cubic ordered Mo0.5W0.5V2 (F-43m) by LDA+SOC -> density of states within about 0.2 eV of the Fermi level 0.634 states/eV per atom
cubic InRhPdZn (F-43m) by WC -> density of states within about 0.2 eV of the Fermi level 0.491 states/eV per atom, mean Fermi velocity 5.370 10⁵ m/s
hexagonal YAl2 (P6/mmm), +2% biaxial strain in the (0001) plane by r2SCAN -> density of states within about 0.2 eV of the Fermi level 0.389 states/eV per atom, mean Fermi velocity 6.133 10⁵ m/s, mean in-plane stress, positive in tension 2.858 GPa
hexagonal BaZnCu (P-6m2) by r2SCAN+D3(BJ)-ATM -> density of states within about 0.2 eV of the Fermi level 0.655 states/eV per atom, mean Fermi velocity 5.333 10⁵ m/s, Drude plasma energy (mean over directions) 4.909 eV, Drude plasma energy (in the basal plane) 5.276 eV, Drude plasma energy (along c) 4.076 eV, resistivity times mean free path, ρλ (mean over directions) 13.67 10⁻¹⁶ Ω m²
orthorhombic Hf2CoN (Cmcm), -0.8% uniaxial strain along [010] by HSE06 -> density of states within about 0.2 eV of the Fermi level 0.360 states/eV per atom, energy relative to the unstrained cell 0.664 meV/atom, uniaxial stress, positive in tension -2.077 GPa
hexagonal ScRuGe (P-62m) by TASK -> density of states within about 0.2 eV of the Fermi level 0.249 states/eV per atom
tetragonal TaGe2 (P4/nmm) by r2SCAN+SOC -> density of states within about 0.2 eV of the Fermi level 0.358 states/eV per atom
cubic ScHfRuCo (F-43m) by r2SCAN -> density of states within about 0.2 eV of the Fermi level 0.356 states/eV per atom, mean Fermi velocity 3.812 10⁵ m/s, Drude plasma energy (mean over directions) 3.282 eV, resistivity times mean free path, ρλ (mean over directions) 23.79 10⁻¹⁶ Ω m²
PbSi9 (Imm2) by AM05 -> density of states within about 0.2 eV of the Fermi level 0.064 states/eV per atom
tetragonal TiNiSi (P4/nmm), on the lattice of ZrNiSi by SCAN (remark: doubtful: the cell isn't fully relaxed) -> density of states within about 0.2 eV of the Fermi level 0.577 states/eV per atom
tetragonal ScZrCoZn (P4mm) by PBEsol -> density of states within about 0.2 eV of the Fermi level 0.825 states/eV per atom, mean Fermi velocity 2.555 10⁵ m/s, spin polarisation near the Fermi level -4.78 %, shear modulus (Hill average) 42.96 GPa, Young's modulus (Hill average) 114.1 GPa, elastic constant C11 156.3 GPa
Au2ZnSnS3Te (Cm), on the lattice of Au2CdSnS3Te by WC -> density of states within about 0.2 eV of the Fermi level 0.261 states/eV per atom
trigonal SrMn2P2 (P-3m1) by r2SCAN (remark: doubtful: it relaxed to a cell whose proportions differ from the given one's by over 8%) -> density of states within about 0.2 eV of the Fermi level 0.294 states/eV per atom, spin polarisation near the Fermi level -36.98 %, largest spin moment on one atom 4.379 μB
trigonal HgCuSe2 (P3m1) by SCAN -> density of states within about 0.2 eV of the Fermi level 0.584 states/eV per atom
trigonal Co2AlGe2 (P-3m1) by PBEsol -> density of states within about 0.2 eV of the Fermi level 0.367 states/eV per atom, shear modulus (Hill average) 73.33 GPa, Young's modulus (Hill average) 190.3 GPa, elastic constant C11 240.2 GPa, elastic constant C12 92.02 GPa, elastic constant C13 102.3 GPa
trigonal In2Ga2NSb3 (P3m1), +3.6% shear strain between [11-20] and [0001] by r2SCAN+SOC -> density of states within about 0.2 eV of the Fermi level 0.129 states/eV per atom
NbNiGe (P-62m) by optB86b-vdW -> density of states within about 0.2 eV of the Fermi level 0.835 states/eV per atom, energy relative to the P4/nmm structure 16.92 meV/atom
cubic TiMo3 (Fm-3m) by r2SCAN -> density of states within about 0.2 eV of the Fermi level 0.782 states/eV per atom, mean Fermi velocity 5.700 10⁵ m/s
B19 CdAu (Pmma), on the lattice of ZrAu by PBEsol -> density of states within about 0.2 eV of the Fermi level 0.308 states/eV per atom, mean Fermi velocity 11.54 10⁵ m/s, Drude plasma energy (mean over directions) 8.732 eV, resistivity times mean free path, ρλ (mean over directions) 8.911 10⁻¹⁶ Ω m²
Si2Se3S (Fmm2) by PBEsol -> density of states within about 0.2 eV of the Fermi level 0.331 states/eV per atom
Cr3Si-type Mo3Sn, +1.6% biaxial strain in the (110) plane, other dimensions held by PBEsol -> density of states within about 0.2 eV of the Fermi level 0.617 states/eV per atom, energy relative to the unstrained cell 13.42 meV/atom, mean in-plane stress, positive in tension 7.953 GPa
hexagonal HfB2 by HISS -> density of states within about 0.2 eV of the Fermi level 0.075 states/eV per atom
rhombohedral LaAu2Al (R-3m) by rSCAN -> density of states within about 0.2 eV of the Fermi level 0.718 states/eV per atom, mean Fermi velocity 4.928 10⁵ m/s
rhombohedral Sb (R-3m) by r2SCAN+SOC -> density of states within about 0.2 eV of the Fermi level 0.053 states/eV per atom